Crystal  System  Functional  Remark  Result
a 3-atom Sb cluster on bare WC(0001), ending in W  lowest form found, unreacted with the surface  PBEsol  the same calculation in r2SCAN+rVV10 missed its lab check  binding energy per atom against isolated adatoms (positive if bound) 0.09 eV; energy to detach one atom as an isolated adatom 0.22 eV; binding energy per atom against free atoms (positive if bound) 4.91 eV
a 2-atom Co cluster on TiN(111), with a full layer of NH in the places of the next N  lowest form found, unreacted with the surface  r²SCAN+rVV10  this method missed its lab check; the intact adatom is only metastable; rests on an intact structure that is metastable against reacting with the surface; an idealized termination  binding energy per atom against isolated adatoms (positive if bound) 0.07 eV; energy to detach one atom as an isolated adatom 0.14 eV
a 2-atom Mg cluster on α-cristobalite SiO2(101) with 4.9 F per nm²  lowest form found, unreacted with the surface  HSE06+D3(BJ)//r²SCAN+rVV10  the same calculation in r2SCAN+rVV10 missed its lab check  binding energy per atom against isolated adatoms (positive if bound) 0.06 eV; energy to detach one atom as an isolated adatom 0.12 eV; binding energy per atom against free atoms (positive if bound) 0.33 eV
clean distorted cubic TaN(100) surface with an adsorbed Sb_4 cluster  lowest form found, unreacted with the surface  r²SCAN+rVV10  this method missed its lab check; the slab's magnetism may be an artefact; a soft, vacancy-free slab, unlike the real crystal  binding energy per atom against isolated adatoms (positive if bound) 0.38 eV; energy to detach one atom as an isolated adatom 0.60 eV
Fe5 cluster on Ir(111)  lowest form found, unreacted with the surface  r²SCAN+rVV10  this method missed its lab check  binding energy per atom against isolated adatoms (positive if bound) 0.13 eV; energy to detach one atom as an isolated adatom 0.22 eV; energy per atom relative to the bulk metal 0.24 eV; binding energy per atom against free atoms (positive if bound) 4.64 eV; energy to split into adsorbed clusters of 3 and 2 atoms 0.43 eV
cluster of 2 Au atoms on the bare RuO2(110) surface  lowest form found, unreacted with the surface  RPBE  the same calculation in r2SCAN+rVV10 missed its lab check; the slab's magnetism may be an artefact  binding energy per atom against isolated adatoms (positive if bound) 0.59 eV; energy to detach one atom as an isolated adatom 1.18 eV; energy per atom relative to the bulk metal 0.72 eV; binding energy per atom against free atoms (positive if bound) 1.74 eV
Sb_3 cluster on 1L-MoTe2  lowest form found, unreacted with the surface  r²SCAN+rVV10  this method missed its lab check  binding energy per atom against isolated adatoms (positive if bound) 1.56 eV; energy to detach one atom as an isolated adatom 2.29 eV; binding energy per atom against free atoms (positive if bound) 1.97 eV
2-atom Ta cluster on hydroxylated monoclinic HfO2(-111), with 2.3 terminal OH and 2.3 bridging OH per nm²  lowest form found, including any reaction with the surface  r²SCAN+rVV10  this method missed its lab check; may include a change of the surface itself; it reacts with the surface, and a lower structure may well be missing  binding energy per atom against isolated adatoms (positive if bound) 1.32 eV
cluster of 2 Fe atoms on the clean rutile TiO2(110) surface  lowest form found, unreacted with the surface  rev-vdW-DF2  the same calculation in r2SCAN+rVV10 missed its lab check; depends on the slab's thickness  binding energy per atom against isolated adatoms (positive if bound) 0.07 eV; energy to detach one atom as an isolated adatom 0.15 eV; energy per atom relative to the bulk metal 2.07 eV; binding energy per atom against free atoms (positive if bound) 2.96 eV
supported 2-atom Sb cluster on adsorbate-free C54-TiSi2(001)  lowest form found, including any reaction with the surface  PBEsol  the same calculation in r2SCAN+rVV10 missed its lab check; it reacts with the surface, and a lower structure may well be missing; the thin slab distorts; the surface is metastable, as it has a lower form  binding energy per atom against isolated adatoms (positive if bound) -0.41 eV; binding energy per atom against free atoms (positive if bound) 3.95 eV
a 2-atom Sb cluster on 4H-SiC(0001), with one H on each top Si atom  lowest form found, unreacted with the surface  r²SCAN+rVV10  this method missed its lab check; rests on an intact structure that is metastable against reacting with the surface  binding energy per atom against isolated adatoms (positive if bound) 1.38 eV; energy to detach one atom as an isolated adatom 2.77 eV
In_3 on clean Si(100)-p(2×2) with buckled dimers  lowest form found, unreacted with the surface  PBEsol  the same calculation in r2SCAN+rVV10 missed its lab check  binding energy per atom against isolated adatoms (positive if bound) 0.21 eV; energy to detach one atom as an isolated adatom 0.60 eV; binding energy per atom against free atoms (positive if bound) 3.09 eV
cluster of 5 Mo atoms on the bare GaN(10-10) surface  lowest form found, unreacted with the surface  r²SCAN+rVV10  this method missed its lab check; the intact adatom is only metastable  binding energy per atom against isolated adatoms (positive if bound) 1.36 eV
a 4-atom Pt cluster on bare NiAl(110)  lowest form found, unreacted with the surface  r²SCAN+rVV10  this method missed its lab check; a larger cell may hold a lower, longer shape  binding energy per atom against isolated adatoms (positive if bound) 0.18 eV; energy to detach one atom as an isolated adatom 0.21 eV; energy per atom relative to the bulk metal 0.24 eV; binding energy per atom against free atoms (positive if bound) 5.87 eV; energy to split into adsorbed clusters of 2 and 2 atoms 0.37 eV
a 3-atom Fe cluster on bare InP(110)  lowest form found, including any reaction with the surface  r²SCAN+rVV10  this method missed its lab check; an atom lies within the surface; it reacts with the surface, and a lower structure may well be missing  binding energy per atom against isolated adatoms (positive if bound) 0.25 eV; energy per atom relative to the bulk metal 0.93 eV; binding energy per atom against free atoms (positive if bound) 3.95 eV
a 4-atom W cluster on hydroxylated α-Al2O3(0001), with 15.3 bridging OH per nm²  lowest form found, unreacted with the surface  HSE06+D3(BJ)//r²SCAN+rVV10  the same calculation in r2SCAN+rVV10 missed its lab check; may include a change of the surface itself; the intact adatom is only metastable; rests on an intact structure that is metastable against reacting with the surface  binding energy per atom against isolated adatoms (positive if bound) 2.85 eV